Compound, System, Theory, Remark, "log10 of the site-normalised net rate (s⁻¹) at 150 °C, parallel reactions not considered", "log10 of the site-normalised net rate (s⁻¹) at 250 °C, parallel reactions not considered", "log10 of the site-normalised net rate (s⁻¹) at 350 °C, parallel reactions not considered"
OH-terminated amorphous SiO2 (4.1 OH nm⁻²), "reaction O-H* + Ru(EtCp)2 → O-Ru(EtCp)* + EtCpH (Ru(EtCp)2 = bis(ethylcyclopentadienyl)ruthenium) at a full inhibitor layer of bis(dimethylamino)dimethylsilane (bound by SiMe2(NMe2)2 + H* → SiC4H12N* + C2H7N; 2.1 per nm²), 1.45 nm² periodic slab, gas held at 10 Pa", transition-state theory on optB88-vdW//r2SCAN+rVV10, not checked against measurements; one patch of a glass that a learned potential made; the slab has a lower form; with estimated vibrations, -27.2, -22.6, -19.5
bare W(110) surface, "reaction Hf(NMe2)4 → Hf(NMe2)3* + NMe2* (Hf(NMe2)4 = tetrakis(dimethylamido)hafnium) at a full inhibitor layer of iodoethane (bound by EtI → C2H4* + I* + ½ H2; 2.7 per nm²), less one molecule per cell,, 1.48 nm² periodic slab, gas held at 10 Pa", transition-state theory on optB88-vdW//r2SCAN+rVV10, "not checked against measurements; from a constrained structure, not a true saddle; the inhibitors move aside, over an unknown barrier; the product can fall back, so it assumes a further step that takes 1 s; the reference layer relaxed to a lower form; with estimated vibrations", -13.0, -14.3, -15.1
bare Ru(0001) surface, "reaction Hf(NMe2)4 → C8H23HfN4* + H* (by C-H scission; Hf(NMe2)4 = tetrakis(dimethylamido)hafnium) at a full inhibitor layer of methoxytrimethylsilane (bound by SiMe3(OMe) → SiC4H11O* + ½ H2; 2.5 per nm²), 1.57 nm² periodic slab, gas held at 10 Pa", transition-state theory on optB88-vdW//r2SCAN+rVV10, not checked against measurements; assumes that the H is carried off; with estimated vibrations, -6.7, -6.7, -6.7
amorphous Al2O3 with 7.2 OH per nm², "reaction [C6H4N3]* + Mo(CO)6 → [C6H4N3]Mo(CO)5* + CO at a full inhibitor layer of benzotriazole (bound by benzotriazole + OH* → C6H4N3* + H2O; 3.6 per nm²), 1.11 nm² cell, gas at 10 Pa", transition-state theory on HSE06-D3(BJ)//r2SCAN+rVV10, not checked against measurements; one patch of a glass that a learned potential made; the slab has a lower form; with estimated vibrations, -16.0, -13.0, -10.9
pristine TiN(100), "reaction [CH3O]* + Ru(dmbd)(CO)3 → [CH3O]Ru(dmbd)(CO)2* + CO (Ru(dmbd)(CO)3 = tricarbonyl(2,3-dimethylbutadiene)ruthenium) at a full inhibitor layer of trimethoxy(propyl)silane (bound by Si(nPr)(OMe)3 → SiC5H13O2* + CH3O*; 1.7 per nm²), less one molecule per cell,, 1.78 nm² periodic slab, gas held at 10 Pa", transition-state theory on r2SCAN+rVV10, "not checked against measurements; a spectator ligand has slipped on or left its metal; from a constrained structure, not a true saddle; its electronic state is in doubt; the constraint may raise the top; with estimated vibrations", -19.8, -13.7, -11.6
amorphous HfO2 with 6.7 OH per nm², "reaction HfCl4 → HfCl3* + Cl* at a full inhibitor layer of trimethoxy(phenyl)silane (bound by SiPh(OMe)3 + H* → SiC8H11O2* + CH4O; 2.5 per nm²), 1.19 nm² cell, gas at 10 Pa", transition-state theory on optB88-vdW//r2SCAN+rVV10, "not checked against measurements; an unconfirmed saddle; one patch of a glass that a learned potential made; the product can fall back, so it assumes a further step that takes 1 s; with estimated vibrations", -20.9, -19.5, -18.5
non-crystalline Si3N4 with 4.3 surface NH2 and 4.3 surface NH per square nanometer, "reaction [C2H3O2]* + Hf(MeCp)2Me(OMe) → Me* + [C2H3O2]Hf(MeCp)2(OMe) (Hf(MeCp)2Me(OMe) = methoxo(methyl)bis(methylcyclopentadienyl)hafnium) at a full inhibitor layer of acetic acid (bound by AcOH + NH2* → C2H3O2* + NH3; 4.3 per nm²), 1.16 nm² periodic slab, gas held at 10 Pa", transition-state theory on optB88-vdW//r2SCAN+rVV10, not checked against measurements; an unconfirmed saddle; its edge-sharing tetrahedra may be unusually reactive; one patch of a glass that a learned potential made; the separated products may be too high; the slab has a lower form; with estimated vibrations, -27.7, -23.4, -20.5